According to PBEsol, Pt₂PbSn (P-6m2) has a net magnetic moment μ of 0.00 Bohr magnetons per atom. According to PBE segregation energy in McLean's isotherm, 40 nm grain size Cu–0.3% Sb with Σ5(310) CSL boundaries has a residual solute concentration in the matrix of 0.014 at%. At the Quantum ESPRESSO (PBE) level, a 4H-BN layer (d = 20 µm, doping N = 4·10¹⁵ cm⁻³) (remark: an upper limit) shows a log₁₀ of the tunnelling current density J_t at the breakdown voltage of -20 A/cm². According to r2SCAN+rVV10, LaZrRh2 (Pm-3m) has an E_f of -0.68 eV per atom. At the VASP (PBEsol) level, CuGaSe₂:Zn ([Zn] = 10^16 cm⁻³, growth temperature 950 °C, anion share 1, Cu share 1) shows a dopant supersaturation of -1.45 eV. At the Tsu-Esaki tunnelling with the PBEsol/HSE06 barrier and PBEsol band mass level, the MoC/2.9 nm HfO₂/0.4 nm SiO₂ gate stack (cap plane: 1 Al, contact plane: 2 Pt) shows a base-10 logarithm of the gate leakage current density of -7.63 A/cm². According to VASP (HSE06 single points, Freysoldt), fourfold F beside Ge and Sr in ZrO2 at Δμ(O) = −1.2 eV (remark: Fermi level 2 eV below the conduction edge) has an energy cost of forming the defect of 1.04 eV. According to rev-vdW-DF2, K₂HfI₆ (P-3) has an atomic volume of 41.1 Å³ per atom. According to r2SCAN+rVV10, a KH₄F₅(101) slab (I-42m) (alt. termination) has a specific surface energy of 0.69 J m-2. According to r2SCAN, 1201-type TlSr₂CuO₅ has an atomic volume of 13.6 Å³ per atom. At the r2SCAN+rVV10 level, ordered Cs₀.₅Li₀.₅RuAs (P4mm) shows an E_f of -0.47 eV per atom. According to r2SCAN+rVV10, BaZr₂S₄ (I4/mmm) has an E_f of -2.04 eV per atom. At the r2SCAN level, Nb₂TcRhAs₂ (P2₁/m) shows a net magnetic moment μ of 0.00 Bohr magnetons per atom. According to PBEsol against the same mixture, LiMgPtSb (F-43m) (compare: mixture) has a PBEsol decomposition energy ΔE_decomp (compound minus competing-phase mixture) of 83 meV per atom. At the a learned potential, which relaxed it where DFT didn't level, Mg₄Cu₃Bi₄ (P-4m2) shows a volume after relaxation with a machine-learning potential only of 22.32 Å³ per atom, a ML-potential formation energy at its own relaxed geometry of -0.177 eV per atom and an energy above hull after MLIP-only relaxation of 17 meV per atom. According to our DFT code (PBEsol), SiC: 4H-SiC with 2 Al and 1 C added, and 3 Si removed, in charge state −2, structure 25cf6b has an energy change from the start of -0.41 eV. At the r2SCAN+rVV10 level, SrCdClF₃ (P4/nmm) shows an E_compound − E_competing phases of 50 meV per atom. At the r2SCAN level, Lu₂O₂S (lutetium oxysulphide) (P-3m1) shows a ρ of 8.95 g/cm^3, an E_compound − E_competing phases of -96 meV per atom and an atomization energy per atom of 6.92 eV per atom. In the lab, Lu2O2S (P-3m1) shows a density of 8.9 g/cm³. At the r2SCAN level, LaIrSn (Pnma) shows a ρ of 10.70 g/cm^3, an E_compound − E_competing phases of 16 meV per atom, an atomization energy per atom of 5.64 eV per atom and an electronic density of states at the Fermi level N(E_F) of 0.56 per eV per atom. According to r2SCAN, CeRhGe (Pnma) has an E_f of -0.95 eV per atom. At the r2SCAN+rVV10 level, Gd₂GeCl₂ (P-3m1) shows a maximum magnetic moment on an individual atom of 7.03 μB, a spontaneous magnetization of 0.00 T and an energy by which FM order is favored over the best competing order of -14 meV per magnetic atom. According to r2SCAN, PaUAs₄ (Pmma) has a net magnetic moment μ of 0.00 Bohr magnetons per atom. According to r2SCAN, La₂Pd₂Cd (P4/mbm) has a ρ of 8.10 g/cm^3, an E_compound − E_competing phases of -21 meV per atom, an atomization energy per atom of 4.22 eV per atom and an electronic density of states at the Fermi level N(E_F) of 0.62 per eV per atom. According to G0W0@r2SCAN, Cs2IBr (Fm-3m) (start: r²SCAN) has a smallest direct energy gap from single-shot GW with r²SCAN orbitals and eigenvalues of 6.84 eV and a G₀W₀/r²SCAN gap difference E_g(direct) − E_g(fundamental) of 0.03 eV.